First-principles data

We ran r2SCAN on Hf on Si's site in beta-Si3N4 in P63/m (charge -2) and found that its distance of the hafnium atom from its nominal lattice position is 0.33 angstrom.